Simulation summary

Task: estimate the r2SCAN meta-GGA result for a gold substitutional on manganese (Au_{Mn}) in HMnNiO3 (space group Cmc2_1, No. 36) (1 out of 4).
Answer: substitution energy 5.07 eV

Q: What does DFT (PBEsol) give for a cobalt substitutional on iridium (Co_{Ir}) in V6IrNi (space group Pm-3, No. 200) (1 out of 4)?
A: The substitution energy is 1.12 eV.

Q: What does r2SCAN+SOC give for a lutetium substitutional on scandium (Lu_{Sc}) in Sc3C2 (space group R-3c, No. 167) (1 out of 18) (remark: doubtful: it includes the strain energy of another functional's geometry)?
A: The substitution energy is 0.22 eV.

Q: What does vdW-DF give for a bismuth substitutional on tellurium (Bi_{Te}) (next to 1 As and 2 Sb) in SbAsTe3 (space group Pnma, No. 62) (1 out of 24) (remark: doubtful: it includes the strain energy of another functional's geometry)?
A: The substitution energy is 0.77 eV.

Task: estimate the PET-OMAD-S (machine-learned potential) result for a lead substitutional on indium (Pb_{In}) in La2InGe2 (space group P4/mbm, No. 127) (1 out of 6).
Answer: substitution energy 0.21 eV

Task: estimate the optPBE-vdW result for a hafnium substitutional on titanium (Hf_{Ti}) in TiCoSi (space group P-62m, No. 189) (1 out of 9) (remark: doubtful: it includes the strain energy of another functional's geometry).
Answer: substitution energy 0.07 eV

Task: estimate the DFT (PBEsol) result for a manganese substitutional on iron (Mn_{Fe}) in FeAl6 (space group Cmcm, No. 63) (1 out of 4).
Answer: substitution energy 0.12 eV

Q: What does vdW-DF3-opt2 give for S substituting for Bi in Ba2ZnBi2 (space group C2/c) (1 in 12) (remark: doubtful: it includes the strain energy of another functional's geometry)?
A: The substitution energy is -1.18 eV.